DFT results

r2SCAN+rVV10, averaged at 300 K predicts that Bi₂InSe₄Cl [R3m] has a mean hole mass of 1.23 mₑ.

r2SCAN+rVV10, averaged at 300 K gives TlOBr [R-3m] a mean hole mass of 3.523 mₑ.

r2SCAN+rVV10, averaged at 300 K predicts that Si7AsH7 [Pm] has a mean hole mass of 0.49 mₑ.

r2SCAN, averaged at 300 K predicts that Sr₂HfSnO₆ [R-3] has a mean hole mass of 2.47 mₑ.

r2SCAN, averaged at 300 K predicts that ZnMoO₄ (zinc molybdate) [Fd-3m] has a mean hole mass of 2.29 mₑ.

r2SCAN, averaged at 300 K gives Tl3VO4 [Imm2] a mean hole mass of 1.00 mₑ.

r2SCAN, averaged at 300 K predicts that PbYCuSe₃ [Cmcm] has a mean hole mass of 1.05 mₑ.

a calculation of effective masses (r2SCAN on HSE06's structure, without spin-orbit coupling) gives In₂AsSeBr [P3m1] a mean hole mass of 0.96 mₑ, a density-of-states mass of the electrons of 0.15 mₑ, an electron mass in the lightest direction of 0.13 mₑ, an electron mass in the heaviest direction of 0.25 mₑ, an electrons' distance to the next band at their edge of 1.52 eV and a density-of-states mass of the holes of 3.01 mₑ.